Task: estimate the r2SCAN result for Ti substituting for Zr in HfZrMoZn in P4mm (1 in 8).
Answer: density of states N(E) averaged over approximately E$_{F}$ ± 0.4 eV 0.824 states/eV per atom

Q: What does r2SCAN give for neutral cobalt on the germanium site (Co$_{\mathrm{Ge}}$) in tetragonal LaCoIrGe$_{2}$ in #119 (calculated in a cell of 25 atoms) (remark: doubtful)?
A: The density of states N(E) averaged over approximately E$_{F}$ ± 0.4 eV is 0.577 states/eV per atom, the spin polarisation near the Fermi level is -9.04 %, the net spin magnetisation per cell is 2.38 μ_B and the largest on-site spin moment is 1.978 μ_B.

Q: What does r2SCAN give for a boron-on-carbon substitution (B$_{\mathrm{C}}$) (site 2 of 4) in trigonal Si$_{3}$C$_{2}$Sn in #156 (1 in every 12 substituted)?
A: The density of states N(E) averaged over approximately E$_{F}$ ± 0.4 eV is 0.053 states/eV per atom.

Task: estimate the PBEsol result for monoclinic Ni$_{6}$Si$_{7}$Ge in #6.
Answer: density of states N(E) averaged over approximately E$_{F}$ ± 0.4 eV 0.323 states/eV per atom and E$_{mix}$ (ref. Ni$_{3}$Si$_{4}$ and Ni$_{3}$Ge$_{4}$, both R$\bar{3}$m) 16.84 meV atom⁻¹

Q: What does HSE06 give for Mg substituting for Ag in AgCu2AuSn2 in C2/c (1 in 6)?
A: The density of states N(E) averaged over approximately E$_{F}$ ± 0.4 eV is 0.290 states/eV per atom.

Q: What does HSE06 give for hexagonal CoPt$_{3}$ in #187?
A: The density of states N(E) averaged over approximately E$_{F}$ ± 0.4 eV is 0.621 states/eV per atom, the spin polarisation near the Fermi level is -33.85 % and the largest on-site spin moment is 2.396 μ_B.
As measured, CoPt3 (L1_2 ordered, Pm-3m) has an ordered moment of 1.64 μB (for Co, bulk, chemically ordered, polarized neutron scattering).

Task: estimate the MS0 result for trigonal HfCo$_{2}$NiSi$_{5}$ in #156.
Answer: density of states N(E) averaged over approximately E$_{F}$ ± 0.4 eV 0.354 states/eV per atom

Task: estimate the TASK result for trigonal Pd$_{7}$Cu$_{2}$ in #162.
Answer: density of states N(E) averaged over approximately E$_{F}$ ± 0.4 eV 1.219 states/eV per atom